Q: What does DFT-r2SCAN give for a Zr-on-W substitution (next to 1 Ge and 9 Si) in MoW3GeSi7 (Imm2) (1 of 9 replaced)?
A: The substitution energy is 0.4 eV.